First-principles data

With HSE06 with spin-orbit coupling, we obtain for triclinic BiB2O3F3 in P1, #1 a calculated bandgap energy of 5.42 eV.